Computed values

- tetragonal LaNiPRhSb (space group P4/nmm, no. 129): r2SCAN absolute value of the nuclear quadrupole coupling constant of nickel 5.27 MHz, maximum nickel nuclear quadrupole resonance (NQR) frequency 2.63 MHz, V_zz(Rh) -5.40 ×10²¹ V/m², EFG asymmetry parameter η at the Rh site 0.00, V_zz(Sb) -22.5 ×10²¹ V/m², EFG asymmetry parameter η at the Sb site 0.00
- TiTaMnFe (space group P4mm): r2SCAN absolute value of the nuclear quadrupole coupling constant of tantalum 225 MHz, maximum tantalum nuclear quadrupole resonance (NQR) frequency 48.1 MHz, V_zz(Mn) 1.14 ×10²¹ V/m², EFG asymmetry parameter η at the Mn site 0.00, absolute value of the nuclear quadrupole coupling constant of manganese 9.13 MHz, maximum manganese nuclear quadrupole resonance (NQR) frequency 2.74 MHz
- RbMgBrCl2 (space group P4/mmm): r2SCAN+rVV10 absolute value of the nuclear quadrupole coupling constant of magnesium 2.45 MHz, maximum magnesium nuclear quadrupole resonance (NQR) frequency 0.734 MHz, V_zz(Br) 16.4 ×10²¹ V/m², EFG asymmetry parameter η at the Br site 0.00, absolute value of the nuclear quadrupole coupling constant of bromine 123 MHz, maximum bromine nuclear quadrupole resonance (NQR) frequency 61.3 MHz
- monoclinic Mo₂S₄Ti (space group C2/m, no. 12): r2SCAN absolute value of the nuclear quadrupole coupling constant of molybdenum 1.79 MHz, maximum molybdenum nuclear quadrupole resonance (NQR) frequency 0.514 MHz
- orthorhombic CoCu₂O₇Sr₂Y (space group Ima2, no. 46): r2SCAN+U absolute value of the nuclear quadrupole coupling constant of cobalt 82.1 MHz, maximum cobalt nuclear quadrupole resonance (NQR) frequency 17.0 MHz
- tetragonal CaO₉Sr₂Ti₃ (space group P4/mmm, no. 123): r2SCAN absolute value of the nuclear quadrupole coupling constant of calcium 0.145 MHz, maximum calcium nuclear quadrupole resonance (NQR) frequency 0.031 MHz
- rhombohedral AsInTeZn (space group R3m, no. 160): r2SCAN+rVV10 absolute value of the nuclear quadrupole coupling constant of indium 169 MHz, maximum indium nuclear quadrupole resonance (NQR) frequency 28.2 MHz, V_zz(As) -5.93 ×10²¹ V/m², EFG asymmetry parameter η at the As site 0.00, absolute value of the nuclear quadrupole coupling constant of arsenic 44.6 MHz, maximum arsenic nuclear quadrupole resonance (NQR) frequency 22.3 MHz
- orthorhombic Cl₅K₂MgRb (space group Immm, no. 71): r2SCAN+rVV10 absolute value of the nuclear quadrupole coupling constant of potassium 1.87 MHz, maximum potassium nuclear quadrupole resonance (NQR) frequency 0.944 MHz, V_zz(Mg) 0.162 ×10²¹ V/m², EFG asymmetry parameter η at the Mg site 0.77, absolute value of the nuclear quadrupole coupling constant of magnesium 0.778 MHz, maximum magnesium nuclear quadrupole resonance (NQR) frequency 0.214 MHz
- tetragonal BRh₂RuSc (space group P4/mmm, no. 123): r2SCAN absolute value of the nuclear quadrupole coupling constant of ruthenium 108 MHz, maximum ruthenium nuclear quadrupole resonance (NQR) frequency 32.3 MHz, V_zz(Rh) 5.30 ×10²¹ V/m², EFG asymmetry parameter η at the Rh site 0.62, V_zz(B) -0.18 ×10²¹ V/m², EFG asymmetry parameter η at the B site 0.00
- monoclinic MoNb₂O₆ (space group C2/m, no. 12): r2SCAN+U absolute value of the nuclear quadrupole coupling constant of molybdenum 2.73 MHz, maximum molybdenum nuclear quadrupole resonance (NQR) frequency 0.756 MHz
- rhombohedral Al₃MoSc₂ (space group R3̄m, no. 166): r2SCAN absolute value of the nuclear quadrupole coupling constant of molybdenum 0.963 MHz, maximum molybdenum nuclear quadrupole resonance (NQR) frequency 0.289 MHz, V_zz(Al) -3.95 ×10²¹ V/m², EFG asymmetry parameter η at the Al site 0.11, absolute value of the nuclear quadrupole coupling constant of aluminum 14.0 MHz, maximum aluminum nuclear quadrupole resonance (NQR) frequency 4.19 MHz
- trigonal BaLaPt₂Sb₂ (space group P3̄m1, no. 164): r2SCAN+rVV10 absolute value of the nuclear quadrupole coupling constant of lanthanum 11.4 MHz, maximum lanthanum nuclear quadrupole resonance (NQR) frequency 2.44 MHz, V_zz(Sb) -19.4 ×10²¹ V/m², EFG asymmetry parameter η at the Sb site 0.00, absolute value of the nuclear quadrupole coupling constant of antimony 254 MHz, maximum antimony nuclear quadrupole resonance (NQR) frequency 76.3 MHz